palladium monosilicide (No. 221) by GGA-PBEsol => mean density of states in a window of roughly ±0.2 eV centred on EF 0.328 states/eV per atom
RhCo3 (No. 65) by GGA-PBEsol => mean density of states in a window of roughly ±0.2 eV centred on EF 1.328 states/eV per atom, Fermi velocity averaged over the Fermi surface 2.823 10⁵ m/s, spin polarization near the Fermi level -56.58 %, highest spin moment of any atom 1.908 μ_B
cubic perovskite cesium calcium bromide (No. 221) by revTPSS => Voigt-Reuss-Hill Poisson ratio ν_VRH 0.259, polycrystalline longitudinal elastic wave velocity vl 3.119 km s⁻¹, polycrystalline transverse sound velocity 1.780 km s⁻¹, elastic Debye temperature θD 175.6 K
Ta2NbW2C5 (R-3m), -3% biaxial strain in the (0001) plane by GGA-PBEsol => strain energy 41.65 meV/atom, average in-plane stress (σxx + σyy)/2 (tensile > 0) -21.15 GPa
half-Heusler TiPtGe (F-43m) by r²SCAN => calculated smallest direct gap 1.975 eV
BaHfTi2O7 (No. 74), pressurized to 16 GPa by r²SCAN => lattice parameter a 6.739 Å, b-axis lattice constant 7.223 Å, lattice constant c 10.31 Å, volumetric mass density 6.926 g/cm3, average nearest-neighbor distance ⟨dNN⟩ 1.973 Å, shortest center-to-vertex distance in the Ti coordination polyhedron 1.816 Å
Cs2HfMgBr6 (P-3m1) by GGA-PBEsol => average volume per atom 32 Å3/atom
HfMo5N6 (No. 162) by MACE-MPA-0 (machine-learned potential) => min. optical phonon freq. at Γ (imag. as negative) 81.82 cm^-1
CdZnW2O8 (P2), +1.5% shear strain between [001] and [010] by HSE06@PBE => calculated E_gap 4.7 eV
Mg2CdZnS4 (No. 6) by GGA-PBEsol (remark: without LO-TO splitting) => maximum zone-center phonon frequency (no LO-TO splitting) 360 cm^-1
WMo2ReS8 (No. 8), -3% strain applied along the [010] axis by optB88-vdW => calculated E_gap 0.0 eV
Mn3PtN (R-3m), +2% biaxial strain in the (10-10) plane by GGA-PBEsol => lattice parameter a 5.299 Å, lattice constant c 6.686 Å, volumetric mass density 11.18 g/cm3, average nearest-neighbor distance ⟨dNN⟩ 2.048 Å, shortest center-to-vertex distance in the Pt coordination polyhedron 2.650 Å, distance from Pt to its farthest first-shell neighbor 2.750 Å
SnC3O8 (No. 5) by GGA-PBEsol => ΔEf -1.1 eV per atom
SrAl2B2S7 (No. 155) by GGA-PBEsol => ΔEf -0.9 eV per atom
MgAg2SiS4 (No. 82), +3% biaxial strain parallel to (001) by GGA-PBEsol => lattice parameter a 5.774 Å, lattice constant c 10.24 Å, volumetric mass density 3.854 g/cm3, average nearest-neighbor distance ⟨dNN⟩ 2.283 Å, shortest center-to-vertex distance in the Mg coordination polyhedron 2.447 Å, distance from Mg to its farthest first-shell neighbor 2.447 Å
zirconium germanate (No. 88) by GLLB-SC => CBM effective mass 0.86 m_e